| Compound | Symmetry | Case | Method | Remark | Electron work function [eV] |
|---|---|---|---|---|---|
| RhPdBi<sub>4</sub> | P4/mmm | (101) surface, 15.4 Å slab | DFT-LDA | - | 4.2 |
| HfZrAuAg | P4mm | (110) surface, 12.2 Å slab | r2SCAN meta-GGA | - | 4.3 |
| BaMnPtO6 | P312 | (11-20) surface, 7.7 Å film | r2SCAN+rVV10 | - | 5.9 |
| Sc<sub>2</sub>Zr<sub>2</sub>N<sub>3</sub> | C2/m | (001) surface, 5.4 Å slab | SOGGA | - | 3.4 |
| ScZr<sub>2</sub>N<sub>3</sub> | - | (10-10)-oriented film, thickness ≈ 11 Å, indexed as {211} in the underlying cubic cell, P substituted for the outermost N | DFT-LDA | - | 4.4 |
| U<sub>2</sub>Ir<sub>2</sub>Sn | P4/mbm | (100) surface, 11.4 Å slab | DFT (PBEsol) | - | 3.3 |
| Zr<sub>2</sub>Ru<sub>3</sub>PdSi<sub>3</sub> | Amm2 | (110) surface, 3.5 Å slab | DFT (PBEsol) | - | 4.1 |
| CaZnSn | F-43m | (110) surface, 11.7 Å slab | TM | - | 3.6 |
| TiNiSi-type LaPdSn | - | (001) surface, 15.8 Å slab | r2SCAN meta-GGA | - | 3.0 |
| IrPt2S6 | C2/m | sheet, 1 layer | r2SCAN+D3(BJ) | - | 6.3 |
| BaCaLa | P4/nmm | (100) surface, 7.8 Å slab | r2SCAN meta-GGA | - | 2.6 |
| hexagonal Na3P | P63/mmc | (10-10) surface, 12.8 Å film | DFT (PBEsol) | - | 3.1 |
| Sc<sub>5</sub>Ru<sub>4</sub>Au | P4/mmm | (110) surface, 9.1 Å slab | HSE12 | - | 3.9 |
| HfMoSb4 | Cm | (010) surface, 9.0 Å film | rMGGAC | - | 4.5 |
| Fe<sub>2</sub>CoNi<sub>3</sub> | P-3m1 | (10-10) surface, 8.5 Å slab | HSE06 hybrid DFT | doubtful: the cells may be in different spin or electronic states, so their differences needn't come from the stated change | 4.1 |
| V<sub>4</sub>W<sub>3</sub>Mn | P4/mmm | (110) surface, 10.6 Å slab | HSE06 hybrid DFT | - | 4.9 |
| TaRu3Ge2 | P4/mmm | (110) surface, 8.5 Å film | HSE06 hybrid DFT | - | 4.6 |
| ZrTi<sub>2</sub>WN<sub>2</sub> | Amm2 | (010) surface, 3.5 Å slab | r2SCAN meta-GGA | - | 3.6 |
| MgZnBi | - | 2D form | r2SCAN meta-GGA | doubtful | 4.0 |
| CaInF<sub>6</sub> | - | (001)-oriented film, thickness of about 13 Å, with substitution of the outermost F by Cl | HSE06 hybrid DFT | - | 9.2 |
| Ti<sub>6</sub>Ni<sub>7</sub> | R-3m | (10-11) surface, 4.0 Å slab | HSE06 hybrid DFT | - | 4.0 |
| Pt3Pd | P63/mmc | (0001) surface, 7.0 Å film | HSE06 hybrid DFT | - | 5.9 |
| Ag<sub>2</sub>HfCl<sub>6</sub> | - | neutral V<sub>Hf</sub> in a sheet, supercell size: 36 atoms | r2SCAN meta-GGA | - | 6.7 |
| BaCaGa | P4/nmm | (101) surface, 17.2 Å film | r2SCAN meta-GGA | - | 2.4 |
| NiCu<sub>3</sub> | P-6m2 | (11-20) surface, 5.0 Å slab | DFT (PBEsol) | - | 4.6 |
| HfTiMo<sub>2</sub>N<sub>4</sub> | C2/m | (010) surface, 4.3 Å slab | DFT (PBEsol) | - | 3.5 |
| CaPtAl | Pbcm | (010) surface, 7.5 Å film | BEEF-vdW | - | 3.5 |
| Au<sub>4</sub>Al | P2<sub>1</sub>3 | (001) surface, 10.4 Å slab | HSE06 hybrid DFT | - | 4.8 |
| Rb<sub>3</sub>AuSn<sub>4</sub> | Pmmn | (001) surface, 13.1 Å slab | DFT (PBEsol) | doubtful | 3.1 |
| TaRh | Pmma | (100) surface, 20.4 Å film | r2SCAN+rVV10 | - | 4.5 |
| UAsTe | P4/nmm | (100) surface, 4.1 Å slab | r2SCAN meta-GGA | doubtful: the cell isn't fully relaxed | 4.9 |
| La8CuSn2 | P-1 | (010) surface, 19.3 Å film | SG4 | - | 3.1 |